Calculated properties

AgCl in P4_2/mnm, (100) facet, 3.5 Å thin film | HSE06+BSE | Eb^exc of the direct-exciton ground state: 1.666 eV | first bright exciton energy EX: 1.597 eV
TiSi3O8 in P3m1 | G0W0+BSE | Eb^exc of the direct-exciton ground state: 2.495 eV | first bright exciton energy EX: 5.532 eV | index of refraction n at a wavelength of 589 nm accounting for electron-hole attraction: 1.538
Ca2OCl2 in P-3m1 | HSE06+BSE | Eb^exc of the direct-exciton ground state: 1.048 eV | first bright exciton energy EX: 5.130 eV | index of refraction n at a wavelength of 589 nm accounting for electron-hole attraction: 1.873
CaH4O2BrCl in Cm | HSE06+BSE | Eb^exc of the direct-exciton ground state: 1.173 eV | first bright exciton energy EX: 5.240 eV | threshold energy for strong absorption (10 per micrometer): 5.109 eV | reflectance R at λ = 589 nm: 7.028 % | n at 589 nm: 1.722